Simulation summary

gamma''-NbNi3 (I4/mmm); r2SCAN + Boltzmann transport with electron-phonon scattering (remark: this method missed its lab check on Hall coefficients for a constant mean free path); low-field ordinary Hall constant at 295 K for a field applied along the a direction (positive if hole-like): 1.79 ×10⁻¹⁰ m³/C; low-field ordinary Hall coefficient R$_H$ at 295 K for B ∥ c: 2.17 ×10⁻¹⁰ m³/C; ordinary Hall coefficient R$_0$ in the weak-field limit at 295 K, averaged over directions (negative for electron-like carriers): 1.92 ×10⁻¹⁰ m³/C; Hall mobility μ$_H$ limited by electron-phonon scattering (T = 295 K, from orientationally averaged quantities): 18 cm²/Vs
SrCd$_2$Ge$_2$ (I4/mmm, no. 139), structure optimized with r2SCAN; PBEsol + Boltzmann transport with a constant relaxation time (remark: the same calculation in r2SCAN missed its lab check on Hall coefficients for a constant mean free path; the mean Hall coefficient's sign depends on the scattering that is assumed); low-field ordinary Hall constant at 295 K for a field applied along the a direction (positive if hole-like): 7.08 ×10⁻¹⁰ m³/C; low-field ordinary Hall coefficient R$_H$ at 295 K for B ∥ c: 4.76 ×10⁻¹⁰ m³/C; ordinary Hall coefficient R$_0$ in the weak-field limit at 295 K, averaged over directions (negative for electron-like carriers): 6.31 ×10⁻¹⁰ m³/C
Ti2Ga3 (P4/m), r2SCAN structure; r2SCAN+SOC + Boltzmann transport with a constant mean free path (remark: the same calculation in r2SCAN missed its lab check; the mean Hall coefficient's sign depends on the scattering that is assumed); low-field ordinary Hall constant at 295 K for a field applied along the a direction (positive if hole-like): 2.76 ×10⁻¹⁰ m³/C; low-field ordinary Hall coefficient R$_H$ at 295 K for B ∥ c: -0.950 ×10⁻¹⁰ m³/C; ordinary Hall coefficient R$_0$ in the weak-field limit at 295 K, averaged over directions (negative for electron-like carriers): 1.53 ×10⁻¹⁰ m³/C
AlB2-type TiB2 (P6/mmm); RPBE + Boltzmann transport with electron-phonon scattering (remark: the same calculation in r2SCAN missed its lab check on Hall coefficients for a constant mean free path); low-field ordinary Hall constant at 295 K for a field applied along the a direction (positive if hole-like): -31.8 ×10⁻¹⁰ m³/C; low-field ordinary Hall coefficient R$_H$ at 295 K for B ∥ c: -20.9 ×10⁻¹⁰ m³/C; ordinary Hall coefficient R$_0$ in the weak-field limit at 295 K, averaged over directions (negative for electron-like carriers): -28.2 ×10⁻¹⁰ m³/C; Hall mobility μ$_H$ limited by electron-phonon scattering (T = 295 K, from orientationally averaged quantities): 410 cm²/Vs
molybdenum tetraphosphide (C2/c, no. 15), relaxed using the r2SCAN functional, a the shortest axis and b the longest; HSE06 + Boltzmann transport with a constant relaxation time (remark: the same calculation in r2SCAN missed its lab check on Hall coefficients for a constant mean free path; its Fermi surface is small, so slight doping could change this greatly; this method found a gap on its coarse mesh, which may be false; a component's sign depends on the scattering that is assumed); ordinary Hall coefficient R$_0$ in the weak-field limit at 295 K, averaged over directions (negative for electron-like carriers): -1400 ×10⁻¹⁰ m³/C
Pd3B (Pnma), r2SCAN structure, axes c < a < b; LAK + Boltzmann transport with a constant mean free path (remark: the same calculation in r2SCAN missed its lab check); low-field ordinary Hall constant at 295 K for a field applied along the a direction (positive if hole-like): 0.245 ×10⁻¹⁰ m³/C; ordinary Hall coefficient for B ∥ b and ω$_{cτ}$ ≪ 1 at 295 K (R$_H$ < 0 for electrons): 0.731 ×10⁻¹⁰ m³/C; low-field ordinary Hall coefficient R$_H$ at 295 K for B ∥ c: -4.85 ×10⁻¹⁰ m³/C; ordinary Hall coefficient R$_0$ in the weak-field limit at 295 K, averaged over directions (negative for electron-like carriers): -1.29 ×10⁻¹⁰ m³/C
L12 Ni$_3$Ge, structure optimized with r2SCAN; PBEsol + Boltzmann transport with a constant mean free path (remark: the same calculation in r2SCAN missed its lab check; the mean Hall coefficient's sign depends on the scattering that is assumed); weak-field ordinary Hall coefficient at 295 K: 1.13 ×10⁻¹⁰ m³/C
ThCr2Si2-type SrCo2Si2 (I4/mmm), r2SCAN structure; r2SCAN + Boltzmann transport with a constant relaxation time (remark: this method missed its lab check on Hall coefficients for a constant mean free path; the mean Hall coefficient's sign depends on the scattering that is assumed); low-field ordinary Hall constant at 295 K for a field applied along the a direction (positive if hole-like): 4.54 ×10⁻¹⁰ m³/C; low-field ordinary Hall coefficient R$_H$ at 295 K for B ∥ c: -3.35 ×10⁻¹⁰ m³/C; ordinary Hall coefficient R$_0$ in the weak-field limit at 295 K, averaged over directions (negative for electron-like carriers): 1.91 ×10⁻¹⁰ m³/C
Lu$_3$Ir (Pnma, no. 62), r2SCAN-relaxed structure, c < a < b; r2SCAN + Boltzmann transport with a constant relaxation time (remark: this method missed its lab check on Hall coefficients for a constant mean free path; the mean Hall coefficient's sign depends on the scattering that is assumed); low-field ordinary Hall constant at 295 K for a field applied along the a direction (positive if hole-like): -3.13 ×10⁻¹⁰ m³/C; ordinary Hall coefficient for B ∥ b and ω$_{cτ}$ ≪ 1 at 295 K (R$_H$ < 0 for electrons): 4.80 ×10⁻¹⁰ m³/C; low-field ordinary Hall coefficient R$_H$ at 295 K for B ∥ c: 4.69 ×10⁻¹⁰ m³/C; ordinary Hall coefficient R$_0$ in the weak-field limit at 295 K, averaged over directions (negative for electron-like carriers): 2.12 ×10⁻¹⁰ m³/C
LaRh$_2$P$_2$ (P4/nmm, no. 129), structure optimized with r2SCAN; r2SCAN+SOC + Boltzmann transport with a constant relaxation time (remark: the same calculation in r2SCAN missed its lab check on Hall coefficients for a constant mean free path; so anisotropic that a polycrystal's value can lie far from the mean); low-field ordinary Hall constant at 295 K for a field applied along the a direction (positive if hole-like): 4.95 ×10⁻¹⁰ m³/C; low-field ordinary Hall coefficient R$_H$ at 295 K for B ∥ c: 3.89 ×10⁻¹⁰ m³/C; ordinary Hall coefficient R$_0$ in the weak-field limit at 295 K, averaged over directions (negative for electron-like carriers): 4.60 ×10⁻¹⁰ m³/C
Sc$_3$GaC (Pm$\bar{3}$m, no. 221), structure optimized with r2SCAN; PBEsol + Boltzmann transport with a constant relaxation time (remark: the same calculation in r2SCAN missed its lab check on Hall coefficients for a constant mean free path; its Fermi surface is small, so slight doping could change this greatly); weak-field ordinary Hall coefficient at 295 K: -308 ×10⁻¹⁰ m³/C
CaBe$_2$Ge$_2$ (P4/nmm, no. 129), structure optimized with r2SCAN; r2SCAN + Boltzmann transport with a constant relaxation time (remark: this method missed its lab check on Hall coefficients for a constant mean free path; so anisotropic that a polycrystal's value can lie far from the mean); low-field ordinary Hall constant at 295 K for a field applied along the a direction (positive if hole-like): 4.39 ×10⁻¹⁰ m³/C; low-field ordinary Hall coefficient R$_H$ at 295 K for B ∥ c: 1.13 ×10⁻¹⁰ m³/C; ordinary Hall coefficient R$_0$ in the weak-field limit at 295 K, averaged over directions (negative for electron-like carriers): 3.30 ×10⁻¹⁰ m³/C